Within G0W0 from r2SCAN, VIrBe4 (space group F-43m) is found to have a G0W0 electron lifetime at 2 eV of 2.41 fs, a mean free path for inelastic scattering of 2 eV electrons at the G0W0 level of 1.0 nm, a mean free path for inelastic scattering of 5 eV electrons at the G0W0 level of 0.8 nm, an inelastic lifetime τ of 2 eV holes in the G0W0 approximation of 10.2 fs and an inelastic mean free path (IMFP) of 2 eV holes from G₀W₀ of 2.4 nm.
Within G0W0 from r2SCAN, Mo3V (space group Fm-3m, cubic) is found to have a G0W0 electron lifetime at 2 eV of 12.4 fs, a mean free path for inelastic scattering of 2 eV electrons at the G0W0 level of 5.3 nm, a mean free path for inelastic scattering of 5 eV electrons at the G0W0 level of 1.4 nm, an inelastic lifetime τ of 2 eV holes in the G0W0 approximation of 8.6 fs and an inelastic mean free path (IMFP) of 2 eV holes from G₀W₀ of 3.3 nm.
Within G0W0 from r2SCAN, Ti2AlC MAX phase (space group P63/mmc) is found to have a G0W0 electron lifetime at 2 eV of 6.6 fs, a mean free path for inelastic scattering of 2 eV electrons at the G0W0 level of 1.7 nm, a mean free path for inelastic scattering of 5 eV electrons at the G0W0 level of 0.5 nm, an inelastic lifetime τ of 2 eV holes in the G0W0 approximation of 6.3 fs and an inelastic mean free path (IMFP) of 2 eV holes from G₀W₀ of 2.7 nm.
Within G0W0 from r2SCAN, CsCl-type NiTi is found to have a G0W0 electron lifetime at 2 eV of 2.3 fs, a mean free path for inelastic scattering of 2 eV electrons at the G0W0 level of 0.8 nm, a mean free path for inelastic scattering of 5 eV electrons at the G0W0 level of 0.6 nm, an inelastic lifetime τ of 2 eV holes in the G0W0 approximation of 5.1 fs and an inelastic mean free path (IMFP) of 2 eV holes from G₀W₀ of 1.2 nm.
ZrPd6Zn (space group P4/mmm) was studied in G0W0 from r2SCAN, where its G0W0 electron lifetime at 2 eV equals 13.4 fs, its mean free path for inelastic scattering of 2 eV electrons at the G0W0 level equals 3.1 nm, its mean free path for inelastic scattering of 5 eV electrons at the G0W0 level equals 2.0 nm, its inelastic lifetime τ of 2 eV holes in the G0W0 approximation equals 4.6 fs and its inelastic mean free path (IMFP) of 2 eV holes from G₀W₀ equals 0.9 nm.
Al8Ag4Ca (space group I4/mmm, tetragonal) was studied in G0W0 from r2SCAN, where its G0W0 electron lifetime at 2 eV equals 13.2 fs, its mean free path for inelastic scattering of 2 eV electrons at the G0W0 level equals 9.3 nm, its mean free path for inelastic scattering of 5 eV electrons at the G0W0 level equals 1.3 nm, its inelastic lifetime τ of 2 eV holes in the G0W0 approximation equals 14.5 fs and its inelastic mean free path (IMFP) of 2 eV holes from G₀W₀ equals 9.2 nm.
La4C5Cl2 (space group C2/m, monoclinic) was studied in G0W0 from r2SCAN, where its G0W0 electron lifetime at 2 eV equals 8.0 fs, its mean free path for inelastic scattering of 2 eV electrons at the G0W0 level equals 0.4 nm, its mean free path for inelastic scattering of 5 eV electrons at the G0W0 level equals 0.2 nm, its inelastic lifetime τ of 2 eV holes in the G0W0 approximation equals 2.0 fs and its inelastic mean free path (IMFP) of 2 eV holes from G₀W₀ equals 0.5 nm.
Ba2S (space group P4/nmm, tetragonal) was studied in G0W0 from r2SCAN, where its G0W0 electron lifetime at 2 eV equals 2.0 fs, its mean free path for inelastic scattering of 2 eV electrons at the G0W0 level equals 0.7 nm, its mean free path for inelastic scattering of 5 eV electrons at the G0W0 level equals 0.3 nm, its inelastic lifetime τ of 2 eV holes in the G0W0 approximation equals 0.6 fs and its inelastic mean free path (IMFP) of 2 eV holes from G₀W₀ equals 0.2 nm.
Within G0W0 from r2SCAN, Pd5Te (space group C2/m, monoclinic) is found to have a G0W0 electron lifetime at 2 eV of 7.8 fs, a mean free path for inelastic scattering of 2 eV electrons at the G0W0 level of 4.5 nm, a mean free path for inelastic scattering of 5 eV electrons at the G0W0 level of 1.4 nm, an inelastic lifetime τ of 2 eV holes in the G0W0 approximation of 3.1 fs and an inelastic mean free path (IMFP) of 2 eV holes from G₀W₀ of 0.5 nm.
Within G0W0 from r2SCAN, Ni2Re (space group Immm, orthorhombic) is found to have a G0W0 electron lifetime at 2 eV of 4.0 fs, a mean free path for inelastic scattering of 2 eV electrons at the G0W0 level of 2.01 nm, a mean free path for inelastic scattering of 5 eV electrons at the G0W0 level of 1.8 nm, an inelastic lifetime τ of 2 eV holes in the G0W0 approximation of 5.7 fs and an inelastic mean free path (IMFP) of 2 eV holes from G₀W₀ of 1.4 nm.
Within G0W0 from r2SCAN, Ni3Sc2 (space group Cmce, orthorhombic) is found to have a G0W0 electron lifetime at 2 eV of 4.4 fs, a mean free path for inelastic scattering of 2 eV electrons at the G0W0 level of 1.1 nm, a mean free path for inelastic scattering of 5 eV electrons at the G0W0 level of 0.3 nm, an inelastic lifetime τ of 2 eV holes in the G0W0 approximation of 4.0 fs and an inelastic mean free path (IMFP) of 2 eV holes from G₀W₀ of 0.6 nm.
Within G0W0 from r2SCAN, GaCa4Si3 (space group Pmm2, orthorhombic) is found to have a G0W0 electron lifetime at 2 eV of 5.2 fs, a mean free path for inelastic scattering of 2 eV electrons at the G0W0 level of 2.05 nm, a mean free path for inelastic scattering of 5 eV electrons at the G0W0 level of 0.5 nm, an inelastic lifetime τ of 2 eV holes in the G0W0 approximation of 4.4 fs and an inelastic mean free path (IMFP) of 2 eV holes from G₀W₀ of 1.5 nm.
Within G0W0 from r2SCAN, BiAcLi (space group P-6m2, hexagonal) is found to have a G0W0 electron lifetime at 2 eV of 8.8 fs, a mean free path for inelastic scattering of 2 eV electrons at the G0W0 level of 4.7 nm, a mean free path for inelastic scattering of 5 eV electrons at the G0W0 level of 0.8 nm, an inelastic lifetime τ of 2 eV holes in the G0W0 approximation of 14.5 fs and an inelastic mean free path (IMFP) of 2 eV holes from G₀W₀ of 4.2 nm.
Nb3Ge2 (space group P4/mbm, tetragonal) was studied in G0W0 from r2SCAN, where its G0W0 electron lifetime at 2 eV equals 6.7 fs, its mean free path for inelastic scattering of 2 eV electrons at the G0W0 level equals 1.9 nm, its mean free path for inelastic scattering of 5 eV electrons at the G0W0 level equals 0.6 nm, its inelastic lifetime τ of 2 eV holes in the G0W0 approximation equals 8.5 fs and its inelastic mean free path (IMFP) of 2 eV holes from G₀W₀ equals 1.97 nm.
AuTa2 (space group Fmmm, orthorhombic) was studied in G0W0 from r2SCAN, where its G0W0 electron lifetime at 2 eV equals 8.4 fs, its mean free path for inelastic scattering of 2 eV electrons at the G0W0 level equals 5.6 nm, its mean free path for inelastic scattering of 5 eV electrons at the G0W0 level equals 0.9 nm, its inelastic lifetime τ of 2 eV holes in the G0W0 approximation equals 5.0 fs and its inelastic mean free path (IMFP) of 2 eV holes from G₀W₀ equals 2.0 nm.
Within G0W0 from r2SCAN, Ga3Ta (space group I4/mmm, tetragonal) is found to have a G0W0 electron lifetime at 2 eV of 10.9 fs, a mean free path for inelastic scattering of 2 eV electrons at the G0W0 level of 5.6 nm, a mean free path for inelastic scattering of 5 eV electrons at the G0W0 level of 1.8 nm, an inelastic lifetime τ of 2 eV holes in the G0W0 approximation of 13.9 fs and an inelastic mean free path (IMFP) of 2 eV holes from G₀W₀ of 8.3 nm.
SnPt4Pd4 (space group I4/mmm, tetragonal) was studied in G0W0 from r2SCAN, where its G0W0 electron lifetime at 2 eV equals 6.9 fs, its mean free path for inelastic scattering of 2 eV electrons at the G0W0 level equals 5.9 nm, its mean free path for inelastic scattering of 5 eV electrons at the G0W0 level equals 1.96 nm, its inelastic lifetime τ of 2 eV holes in the G0W0 approximation equals 2.6 fs and its inelastic mean free path (IMFP) of 2 eV holes from G₀W₀ equals 0.6 nm.
Within G0W0 from r2SCAN, Zr3YN4 (space group Cmmm, orthorhombic) (start: r²SCAN) is found to have a G0W0 electron lifetime at 2 eV of 5.7 fs, a mean free path for inelastic scattering of 2 eV electrons at the G0W0 level of 4.0 nm, an inelastic lifetime τ of 2 eV holes in the G0W0 approximation of 5.5 fs, an inelastic mean free path (IMFP) of 2 eV holes from G₀W₀ of 4.5 nm and a mean free path for inelastic scattering of 5 eV electrons at the G0W0 level of 1.06 nm.
Within G0W0 from r2SCAN, Hf3Sb (space group I-4, tetragonal) is found to have a G0W0 electron lifetime at 2 eV of 5.7 fs, a mean free path for inelastic scattering of 2 eV electrons at the G0W0 level of 0.9 nm, a mean free path for inelastic scattering of 5 eV electrons at the G0W0 level of 0.2 nm, an inelastic lifetime τ of 2 eV holes in the G0W0 approximation of 2.7 fs and an inelastic mean free path (IMFP) of 2 eV holes from G₀W₀ of 0.4 nm.
Within G0W0 from r2SCAN, Sn2Mo (space group I4/mmm, tetragonal) is found to have a G0W0 electron lifetime at 2 eV of 14.1 fs, a mean free path for inelastic scattering of 2 eV electrons at the G0W0 level of 8.3 nm, a mean free path for inelastic scattering of 5 eV electrons at the G0W0 level of 2.5 nm, an inelastic lifetime τ of 2 eV holes in the G0W0 approximation of 12.8 fs and an inelastic mean free path (IMFP) of 2 eV holes from G₀W₀ of 4.5 nm.
PdSc2 (space group Fd-3m, cubic) was studied in G0W0 from r2SCAN, where its G0W0 electron lifetime at 2 eV equals 3.3 fs, its mean free path for inelastic scattering of 2 eV electrons at the G0W0 level equals 0.4 nm, its mean free path for inelastic scattering of 5 eV electrons at the G0W0 level equals 0.1 nm, its inelastic lifetime τ of 2 eV holes in the G0W0 approximation equals 3.2 fs and its inelastic mean free path (IMFP) of 2 eV holes from G₀W₀ equals 0.9 nm.
Within G0W0 from r2SCAN, InAuMg (space group F-43m, cubic) is found to have a G0W0 electron lifetime at 2 eV of 5.3 fs, a mean free path for inelastic scattering of 2 eV electrons at the G0W0 level of 5.8 nm, a mean free path for inelastic scattering of 5 eV electrons at the G0W0 level of 3.15 nm, an inelastic lifetime τ of 2 eV holes in the G0W0 approximation of 4.4 fs and an inelastic mean free path (IMFP) of 2 eV holes from G₀W₀ of 3.9 nm.
Cu2Pd6Mg (space group P42/mnm, tetragonal) was studied in G0W0 from r2SCAN, where its G0W0 electron lifetime at 2 eV equals 8.1 fs, its mean free path for inelastic scattering of 2 eV electrons at the G0W0 level equals 6.6 nm, its mean free path for inelastic scattering of 5 eV electrons at the G0W0 level equals 2.4 nm, its inelastic lifetime τ of 2 eV holes in the G0W0 approximation equals 2.2 fs and its inelastic mean free path (IMFP) of 2 eV holes from G₀W₀ equals 0.3 nm.
Hf4TaN4 (space group I4/m) was studied in G0W0 from r2SCAN, where its G0W0 electron lifetime at 2 eV equals 9.0 fs, its mean free path for inelastic scattering of 2 eV electrons at the G0W0 level equals 4.8 nm, its mean free path for inelastic scattering of 5 eV electrons at the G0W0 level equals 0.8 nm, its inelastic lifetime τ of 2 eV holes in the G0W0 approximation equals 4.8 fs and its inelastic mean free path (IMFP) of 2 eV holes from G₀W₀ equals 2.6 nm.
Within G0W0 from r2SCAN, Al4Ba (space group I4/mmm, tetragonal) is found to have a G0W0 electron lifetime at 2 eV of 10.7 fs, a mean free path for inelastic scattering of 2 eV electrons at the G0W0 level of 8.4 nm, a mean free path for inelastic scattering of 5 eV electrons at the G0W0 level of 1.7 nm, an inelastic lifetime τ of 2 eV holes in the G0W0 approximation of 8.9 fs and an inelastic mean free path (IMFP) of 2 eV holes from G₀W₀ of 4.7 nm.
Within G0W0 from r2SCAN, RuTi3 (space group Immm, orthorhombic) is found to have a G0W0 electron lifetime at 2 eV of 4.69 fs, a mean free path for inelastic scattering of 2 eV electrons at the G0W0 level of 1.1 nm, a mean free path for inelastic scattering of 5 eV electrons at the G0W0 level of 0.6 nm, an inelastic lifetime τ of 2 eV holes in the G0W0 approximation of 5.5 fs and an inelastic mean free path (IMFP) of 2 eV holes from G₀W₀ of 1.3 nm.
eta2-AlCu (space group C2/m, monoclinic) was studied in G0W0 from r2SCAN, where its G0W0 electron lifetime at 2 eV equals 20.1 fs, its mean free path for inelastic scattering of 2 eV electrons at the G0W0 level equals 17.0 nm, its mean free path for inelastic scattering of 5 eV electrons at the G0W0 level equals 3.4 nm, its inelastic lifetime τ of 2 eV holes in the G0W0 approximation equals 15.5 fs and its inelastic mean free path (IMFP) of 2 eV holes from G₀W₀ equals 9.3 nm.
Within G0W0 from r2SCAN, Hf3YN4 (space group Cmmm, orthorhombic) (start: r²SCAN) is found to have a G0W0 electron lifetime at 2 eV of 6.8 fs, a mean free path for inelastic scattering of 2 eV electrons at the G0W0 level of 5.5 nm, an inelastic lifetime τ of 2 eV holes in the G0W0 approximation of 6.1 fs, an inelastic mean free path (IMFP) of 2 eV holes from G₀W₀ of 5.4 nm and a mean free path for inelastic scattering of 5 eV electrons at the G0W0 level of 1.2 nm.
Within G0W0 from r2SCAN, TaSi2 (space group I4/mmm, tetragonal) is found to have a G0W0 electron lifetime at 2 eV of 17.1 fs, a mean free path for inelastic scattering of 2 eV electrons at the G0W0 level of 13.4 nm, a mean free path for inelastic scattering of 5 eV electrons at the G0W0 level of 2.5 nm, an inelastic lifetime τ of 2 eV holes in the G0W0 approximation of 8.9 fs and an inelastic mean free path (IMFP) of 2 eV holes from G₀W₀ of 5.2 nm.
Pd4Se (space group P-421c) was studied in G0W0 from r2SCAN, where its G0W0 electron lifetime at 2 eV equals 8.0 fs, its mean free path for inelastic scattering of 2 eV electrons at the G0W0 level equals 3.9 nm, its mean free path for inelastic scattering of 5 eV electrons at the G0W0 level equals 1.24 nm, its inelastic lifetime τ of 2 eV holes in the G0W0 approximation equals 2.7 fs and its inelastic mean free path (IMFP) of 2 eV holes from G₀W₀ equals 0.3 nm.
Within G0W0 from r2SCAN, IrMo3 (space group Pm-3n, cubic) is found to have a G0W0 electron lifetime at 2 eV of 6.6 fs, a mean free path for inelastic scattering of 2 eV electrons at the G0W0 level of 2.5 nm, a mean free path for inelastic scattering of 5 eV electrons at the G0W0 level of 1.1 nm, an inelastic lifetime τ of 2 eV holes in the G0W0 approximation of 7.9 fs and an inelastic mean free path (IMFP) of 2 eV holes from G₀W₀ of 2.4 nm.
SnAgCa (space group Pnma, orthorhombic) (start: r²SCAN) was studied in G0W0 from r2SCAN, where its G0W0 electron lifetime at 2 eV equals 9.0 fs, its mean free path for inelastic scattering of 2 eV electrons at the G0W0 level equals 3.6 nm, its inelastic lifetime τ of 2 eV holes in the G0W0 approximation equals 3.0 fs, its inelastic mean free path (IMFP) of 2 eV holes from G₀W₀ equals 2.0 nm and its mean free path for inelastic scattering of 5 eV electrons at the G0W0 level equals 0.53 nm.